Calculated properties

the gas-phase reaction BH2I → BHI + H by a collision-limit estimate on CCSD(T)//PBE0-D3(BJ) (remark: not checked against measurements) → log10 k∞ (s⁻¹), upper bound, 200 °C -30.7, log10 k∞ (s⁻¹), upper bound, 300 °C -22.4, log10 k∞ (s⁻¹), upper bound, 400 °C -16.5
substitutional nitrogen impurity (N_O) in amorphous In-Ga-Zn-O of composition In:Ga:Zn = 4:1:1, O site originally coordinated by two Ga at 1.85 and 1.87 Å and one In at 2.13 Å by HISS (remark: a learned potential made the glass; not checked against measurements, and a related check on crystals missed; one site in one model) → charge-state transition level (+1/-1) under the CBM 1.04 eV, charge-state transition level (+1/-1) referenced to the VBM 1.94 eV
H2* + Cl* → HCl* + H* step on the Al-terminated (110) facet of Al3Ta by harmonic transition-state theory on RPBE//rev-vdW-DF2 → common logarithm of the rate constant of the forward reaction in s⁻¹ per site, at 200 °C and unit coverages -4.6, common logarithm of the rate constant of the forward reaction in s⁻¹ per site, at 300 °C and unit coverages -2.0, common logarithm of the rate constant of the forward reaction in s⁻¹ per site, at 400 °C and unit coverages -0.2, log10 kb (s⁻¹ per site, unit coverages) at 300 °C 12.1
wurtzite ZnO (space group P63mc), C on O's site by HSE → nearest-neighbor C-O distance (charge state +4) 1.14 Å, off-center displacement of C (charge state +4) 1.91 Å, nearest-neighbor C-O distance (charge state +3) 1.21 Å, off-center displacement of C (charge state +3) 1.38 Å, nearest-neighbor C-Zn distance (charge state 0) 1.99 Å, off-center displacement of C (charge state 0) 0.04 Å
low-density a-InGaZnO4 (ρ = 5.24 g/cm³), O atom (bonded to 2 In, 1 Ga and 1 Zn; 3.85 Å from the defect) at an O vacancy (charge +2; the missing O was bonded to 1 In, 1 Ga and 1 Zn; nearest metals In at 2.5 Å, Zn at 2.7 Å, Ga at 2.8 Å, Zn at 3.0 Å and In at 3.1 Å) by r²SCAN (remark: such values missed their lab check; a learned potential made the glass; the sign means little, as η is near 1) → C_Q(¹⁷O) -2.55 MHz, ηQ 0.96
zinc-blende gallium monophosphide (space group F-43m), vacancy on the Ga sublattice, charge -2, spin 1/2, about C3v symmetry, nucleus: P with 3 Ga at 2.35 to 2.36 Å, with the most spin by PBEsol on HSE06 geometries → site spin magnetisation (Voronoi-cell integration) 0.456 electrons
CH3NC(CH3)O/Ir(111) by rev-vdW-DF2 → q_ads (Bader) -0.33 e, adsorbate-induced work function change, one adsorbate per 1.03 nm² -1.19 eV, top harmonic vibrational frequency of the adsorbed species 3066 cm^-1
hydroxylated α-cristobalite SiO2(101) with 4.9 single silanols per nm², reaction O-Hf(MeCp)2(OMe)* + H → O-Hf(MeCp)2* + MeOH (ligand's removal by a hydrogen atom; following O-H* + Hf(MeCp)2Me(OMe) → O-Hf(MeCp)2(OMe)* + CH4; the grafted Hf is bonded to one O of the surface), periodic surface cell, 1.63 nm² by r²SCAN+rVV10 (remark: not checked against measurements) → reaction energy from separated reactants to separated products 0.03 eV
CCHCHCCHCHCHCO/Rh(211) by r²SCAN+rVV10//rev-vdW-DF2 (remark: the same calculation in rev-vdW-DF2 missed its lab check; the slab's lower magnetic state isn't used) → formation energy taking CH4(g), H2O(g) and H2(g) as reference states 8.32 eV
clean TiN(100), reaction [C4H10O3P]* + Ru(PhEt)(Et-chd) → [C4H10O3P]Ru(PhEt)* + Et-chd (Ru(PhEt)(Et-chd) = (1-ethyl-1,4-cyclohexadiene)(ethylbenzene)ruthenium) at a full inhibitor layer of butylphosphonic acid (bound by BuPO3H2 → PC4H10O3* + ½ H2; 5.6 per nm²), less one molecule per cell,, simulation cell cross-section 1.78 nm² by rev-vdW-DF2//r²SCAN+rVV10 (remark: not checked against measurements; from a constrained structure, not a true saddle; its electronic state is in doubt) → surface reaction barrier starting from the adsorbed state 6.08 eV
amorphous oxide of In and Ga in the atomic ratio 1:2, O atom (neighbours Ga at 1.83 Å (which has 4 O), Ga at 1.87 Å (3 O), Ga at 1.92 Å (4 O); 3.03 Å from the defect) at an O vacancy (charge +1; the missing O was bonded to 2 In and 2 Ga; nearest metals Ga at 1.8 Å, In at 2.1 Å, In at 2.2 Å, Ga at 2.5 Å and Ga at 3.8 Å) by HSE06 on r²SCAN geometries (remark: not checked against measurements; a learned potential made the glass; this form is never the stable one in HSE06) → ¹⁷O a_iso -37.0 MHz, smallest-magnitude ¹⁷O A-tensor principal component -22.2 MHz, intermediate-magnitude ¹⁷O A-tensor principal component -22.6 MHz, ¹⁷O hyperfine tensor eigenvalue of greatest magnitude -66.1 MHz
gaseous TiCl3(NH2), name: amidotrichlorotitanium by ωB97X-D3(BJ) → ZPE correction 0.789 eV, lowest harmonic frequency 58 cm^-1, maximum harmonic vibrational wavenumber 3666 cm^-1
wurtzite aluminium nitride (space group P63mc), interstitial C atom, charge +3, spin 1/2, about C3v symmetry, nucleus: Al with 4 N at 1.86 to 2.01 Å, 2.45 Å from the atom with the most spin, mean of 3 alike by r²SCAN on HSE06 geometries (remark: this charge is never the stable one; a lower, rearranged state exists; the isotropic part lacks core polarization) → ²⁷Al isotropic hyperfine coupling constant 22.4 MHz, ²⁷Al anisotropic hyperfine constant b (A∥ = a + 2b) -0.65 MHz
Ti(NMe2)4 adsorbed on β-Si3N4(0001) with 6.0 OH and 6.0 NH per nm², coverage 0.67 per nm², reacted: TiC8H25N4 (with H from the surface, on O) by ωB97M-V//r²SCAN+rVV10 (remark: not checked against measurements; the surface is metastable, as it has a lower form; other products may be lower) → energy change on reactive adsorption of the gas-phase molecule (negative if exothermic) -1.61 eV
clean Ag(111) single-crystal surface, ordered monolayer of the thiol C18H38S (R-SH → RS* + ½ H2, R = octadecyl), molecular coverage 5.56 nm⁻², 2 per periodic cell by r²SCAN+rVV10 on rev-vdW-DF2 geometries (remark: this kind of calculation missed its lab check; without the metal adatoms that real thiolates bind; such changes were mostly too negative) → coating-induced work function change -0.85 eV
gas-phase abstraction Mo(PhEt)2 + H → Mo(cyclo[C(CH2CH2)CHCHCHCHCH])(PhEt) + H2, PhEt: ethylbenzene by transition-state theory with Eckart tunneling on r²SCAN-D4//ωB97X-D3(BJ) (remark: not checked against measurements) → log₁₀[k∞(100 °C)/(cm³ molec⁻¹ s⁻¹)] -12.6, log₁₀[k∞(200 °C)/(cm³ molec⁻¹ s⁻¹)] -12.2, log₁₀[k∞(300 °C)/(cm³ molec⁻¹ s⁻¹)] -11.9, log₁₀[k∞(400 °C)/(cm³ molec⁻¹ s⁻¹)] -11.6
dissociative attachment of a free electron to RhF2(NH2) (gas phase, products RhF(NH2)⁻ and F) by PBE0-D3(BJ)//ωB97X-D3(BJ) (remark: not checked against measurements; a ground state's spin is unsure) → thermodynamic threshold (T = 0 K) 1.57 eV
H-containing amorphous SiBCN (8 at.% H, simulated as Si28B24N54C8H10), reaction B-C + H2 → B-H + H-C of one molecule with one B-C bond, one representative bond, d(B–C) = 1.61 Å, attacked B bound to 2 N + 1 C, leaving C to 1 B + 3 Si, angles to the bond at C = 102°, 110°, 132° by r²SCAN+rVV10 (remark: not checked against measurements; the glass is a bond-switching model; this glass's gap and easiest reactions may be those of defects) → energy of the pre-reaction complex relative to the gas-phase molecule and the bare glass -0.16 eV
zinc-blende boron monoarsenide, Be dopant on a B site, defects of charge -1 at 1 × 10²⁰ cm⁻³, no scattering by free electrons or holes by HSE06 (partly with r²SCAN force constants) + T-matrix and Boltzmann transport (remark: the same calculation in r2SCAN missed its lab check on dopants that give free carriers) → average inverse relaxation time for phonon-defect scattering at 1.5 THz (force-constant change ΔK only) 0.058 ns⁻¹, average inverse relaxation time for phonon-defect scattering at 2 THz (force-constant change ΔK only) 0.19 ns⁻¹, average inverse relaxation time for phonon-defect scattering at 3 THz (force-constant change ΔK only) 1.3 ns⁻¹, average inverse relaxation time for phonon-defect scattering at 4 THz (force-constant change ΔK only) 9.1 ns⁻¹, average inverse relaxation time for phonon-defect scattering at 6 THz (force-constant change ΔK only) 32 ns⁻¹, average inverse relaxation time for phonon-defect scattering at 8 THz (force-constant change ΔK only) 22 ns⁻¹
SiH2(NHtBu)2 adsorbed on bare Mo(110), coverage 0.65 per nm², reacted: split into SiC8H21N2 (on Mo) and H (on Mo), 1 Si-H bond opened by r²SCAN+rVV10 (remark: this method missed its lab check; other products may be lower) → energy change on reactive adsorption of the gas-phase molecule (negative if exothermic) -4.02 eV
cubic diamond (carbon), interstitial Cr atom, best-case growth conditions for incorporation, μ_Cr = -0.08 eV with the elemental standard state as zero by r²SCAN with HSE06 band edges (remark: a lower state may be missing; not checked against measurements) → E_form at the VBM (q = +1) 14.16 eV, E_form at the VBM (q = 0) 15.49 eV, E_form at the VBM (q = -1) 19.29 eV, E_form at the VBM (q = -2) 24.54 eV, formation energy ΔEf with the Fermi level at the center of the bandgap 15.49 eV
Ge–H bond-breaking reaction of Ge(GeH3)2(SiH3)–H, a cluster model for SiGe, with HF2⁻(aq), explicit solvation by 3 extra waters, 1 molar etchant, direct channel, not via an adduct by PBE0-D3(BJ)/SMD//B3LYP-D4 (remark: this method missed its lab check; the change with temperature is unreliable; ωB97M-V's barriers for Ge and SiGe are far above those from measured etch rates) → per-bond log10 TST rate (rate in s⁻¹) for 1 M etchant at T = 80 °C -8.8
fluorite-type PtSn2, r2SCAN-relaxed structure by LAK → ρλ at constant λ 15.9 ×10⁻¹⁶ Ω m²
single Co atom adsorbed on Cu(100) by r²SCAN+rVV10 → place-exchange energy with a surface atom -0.214 eV